An O atom (bonded to 3 In at 2.05 to 2.34 Å) in a-InGaZnO4 obtained at a quenching rate of 3 K ps⁻¹ (melt-quench model no. 4, without defects) was studied in LAK on r²SCAN geometries (remark: such values missed their lab check; a learned potential made the glass), where its NQCC C_Q for ¹⁷O equals 3.16 MHz.